Computed values

Q: What does HSE give for cubic Fe$_7$Ni [Fm$\bar{3}$m] (remark: not the ground state)?
A: The D(E) averaged from about 0.2 eV below to about 0.2 eV above E$_F$ is 0.589 states/eV per atom, the spin polarization P close to the Fermi level is -58.97 % and the largest local magnetic moment (spin contribution) is 3.221 μB.

Task: estimate the r²SCAN result for tetragonal AgMnAuAsTe$_4$ [I$\bar{4}$].
Answer: D(E) averaged from about 0.2 eV below to about 0.2 eV above E$_F$ 0.226 states/eV per atom, spin polarization P close to the Fermi level 48.80 % and largest local magnetic moment (spin contribution) 4.205 μB

Task: estimate the r²SCAN+rVV10 result for tetragonal La$_2$BiAs [P4/mmm] (at 1.5 gigapascals).
Answer: D(E) averaged from about 0.2 eV below to about 0.2 eV above E$_F$ 0.070 states/eV per atom

Q: What does LDA (VWN) give for trigonal AuNi$_2$InSb [P3m1]?
A: The D(E) averaged from about 0.2 eV below to about 0.2 eV above E$_F$ is 0.407 states/eV per atom.

Q: What does r²SCAN+rVV10 give for trigonal In$_2$CoAu$_3$Sn$_3$ [P3m1] (remark: not the ground state)?
A: The D(E) averaged from about 0.2 eV below to about 0.2 eV above E$_F$ is 0.490 states/eV per atom, the spin polarization P close to the Fermi level is -42.31 % and the largest local magnetic moment (spin contribution) is 2.179 μB.

Q: What does GGA-PBEsol give for Co2Cu3Pt3 [Pm]?
A: The D(E) averaged from about 0.2 eV below to about 0.2 eV above E$_F$ is 0.911 states/eV per atom, the spin polarization P close to the Fermi level is -55.92 % and the largest local magnetic moment (spin contribution) is 1.842 μB.

Task: estimate the HSE result for BaRuN3 [Cmcm].
Answer: D(E) averaged from about 0.2 eV below to about 0.2 eV above E$_F$ 0.273 states/eV per atom

Task: estimate the r²SCAN result for orthorhombic ordered Sc$_2$Si$_{0.5}$Ge$_{0.5}$S [Cmmm].
Answer: D(E) averaged from about 0.2 eV below to about 0.2 eV above E$_F$ 0.198 states/eV per atom

Task: estimate the HSE result for rhombohedral Cu$_3$In$_2$Sn$_3$ [R$\bar{3}$m] (remark: doubtful: it relaxed to a cell whose proportions differ from the given one's by over 8%).
Answer: D(E) averaged from about 0.2 eV below to about 0.2 eV above E$_F$ 0.289 states/eV per atom

Q: What does GGA-PBEsol give for orthorhombic In$_2$Te [Cmcm] (at 4 gigapascals)?
A: The D(E) averaged from about 0.2 eV below to about 0.2 eV above E$_F$ is 0.406 states/eV per atom.

Task: estimate the GGA-PBEsol result for SbAl3N2P2 [P3m1].
Answer: D(E) averaged from about 0.2 eV below to about 0.2 eV above E$_F$ 0.204 states/eV per atom

Q: What does r²SCAN give for orthorhombic La$_2$Pd$_2$Ag [Cmmm] ((001) biaxial strain, ε$_∥$ = -3%, ε$_⊥$ = 0)?
A: The D(E) averaged from about 0.2 eV below to about 0.2 eV above E$_F$ is 0.655 states/eV per atom, the ΔE vs. the undeformed cell is 24.55 meV per atom and the mean in-plane normal stress in the tension-positive convention is -5.608 GPa.

Task: estimate the rMS-RPBEl result for LiPd2Zn [Fm-3m].
Answer: D(E) averaged from about 0.2 eV below to about 0.2 eV above E$_F$ 0.173 states/eV per atom and average v$_F$ 10.38 10⁵ m/s

Q: What does r²SCAN give for Ta5Nb2 [I4/mmm] (-4.5% biaxial strain in the (001) plane, other dimensions held)?
A: The D(E) averaged from about 0.2 eV below to about 0.2 eV above E$_F$ is 1.191 states/eV per atom, the ΔE vs. the undeformed cell is 110.8 meV per atom and the mean in-plane normal stress in the tension-positive convention is -23.88 GPa.

Q: What does GGA-PBEsol give for tetragonal Fe$_4$IrAl$_5$ [P4/mmm]?
A: The D(E) averaged from about 0.2 eV below to about 0.2 eV above E$_F$ is 0.897 states/eV per atom, the spin polarization P close to the Fermi level is -68.41 % and the largest local magnetic moment (spin contribution) is 0.762 μB.

Q: What does mBEEF give for hexagonal Sn$_3$S [P6$_3$22] (remark: doubtful)?
A: The D(E) averaged from about 0.2 eV below to about 0.2 eV above E$_F$ is 0.443 states/eV per atom.

Q: What does GGA-PBEsol give for cubic SrCoZn$_3$ [Pm$\bar{3}$m] (at 15 gigapascals)?
A: The D(E) averaged from about 0.2 eV below to about 0.2 eV above E$_F$ is 0.408 states/eV per atom.

Q: What does GGA-PBEsol give for hexagonal NbCu$_2$Al [P6$_3$/mmc]?
A: The D(E) averaged from about 0.2 eV below to about 0.2 eV above E$_F$ is 0.315 states/eV per atom.

Q: What does LDA give for tetragonal AuPd$_2$In$_2$ [I4mm]?
A: The D(E) averaged from about 0.2 eV below to about 0.2 eV above E$_F$ is 0.401 states/eV per atom.

Task: estimate the HSE12 result for tetragonal TiAu$_4$ [I4/m] (-1.5% strain applied along the [110] axis).
Answer: D(E) averaged from about 0.2 eV below to about 0.2 eV above E$_F$ 0.297 states/eV per atom, ΔE vs. the undeformed cell 1.093 meV per atom and σ$_{uniaxial}$ (tensile > 0) -0.961 GPa

Task: estimate the TASK result for hexagonal Zr$_3$O [P6$_3$22] ((0001) in-plane biaxial strain of -1%).
Answer: D(E) averaged from about 0.2 eV below to about 0.2 eV above E$_F$ 0.543 states/eV per atom

Q: What does GGA-PBEsol give for tetragonal Y$_5$Cu$_4$Ga [P4/mmm] (+1.2% strain applied along the [001] axis)?
A: The D(E) averaged from about 0.2 eV below to about 0.2 eV above E$_F$ is 0.626 states/eV per atom and the σ$_{uniaxial}$ (tensile > 0) is 1.213 GPa.

Task: estimate the rev-vdW-DF2 result for TiPt2S2Se4 [P3m1].
Answer: D(E) averaged from about 0.2 eV below to about 0.2 eV above E$_F$ 0.238 states/eV per atom

Q: What does WC give for orthorhombic Ru$_3$Ni [Pmm2] ((001) in-plane biaxial strain of +0.75%)?
A: The D(E) averaged from about 0.2 eV below to about 0.2 eV above E$_F$ is 1.025 states/eV per atom and the average v$_F$ is 3.523 10⁵ m/s.

Q: What does HSEsol give for MgLuNi4 [F-43m]?
A: The D(E) averaged from about 0.2 eV below to about 0.2 eV above E$_F$ is 0.379 states/eV per atom.

Task: estimate the r²SCAN result for orthorhombic LaScPtFeZn$_4$ [Amm2].
Answer: D(E) averaged from about 0.2 eV below to about 0.2 eV above E$_F$ 0.595 states/eV per atom, spin polarization P close to the Fermi level -16.73 % and largest local magnetic moment (spin contribution) 2.671 μB

Q: What does rev-vdW-DF2 give for In3GaN3Sb [P3m1] (on the lattice of In3AlN3Sb)?
A: The D(E) averaged from about 0.2 eV below to about 0.2 eV above E$_F$ is 0.246 states/eV per atom.

Q: What does LDA give for rhombohedral CrB$_3$ [R$\bar{3}$m]?
A: The D(E) averaged from about 0.2 eV below to about 0.2 eV above E$_F$ is 0.368 states/eV per atom.

Q: What does optB88-vdW give for trigonal Hf$_2$FeCu$_3$Al$_2$ [P3m1]?
A: The D(E) averaged from about 0.2 eV below to about 0.2 eV above E$_F$ is 0.727 states/eV per atom.

Q: What does LDA give for tetragonal Sc$_4$FeAl$_3$ [P4/mmm] ((001) in-plane biaxial strain of +2.4%)?
A: The D(E) averaged from about 0.2 eV below to about 0.2 eV above E$_F$ is 0.462 states/eV per atom.

Q: What does MS2 give for Mg6Ni2Ag [P-3m1]?
A: The D(E) averaged from about 0.2 eV below to about 0.2 eV above E$_F$ is 0.460 states/eV per atom.

Q: What does GGA-PBEsol give for D0a TaNi$_3$ ((001) biaxial strain, ε$_∥$ = -1.5%, ε$_⊥$ = 0)?
A: The D(E) averaged from about 0.2 eV below to about 0.2 eV above E$_F$ is 0.591 states/eV per atom, the ΔE vs. the undeformed cell is 9.984 meV per atom and the mean in-plane normal stress in the tension-positive convention is -9.085 GPa.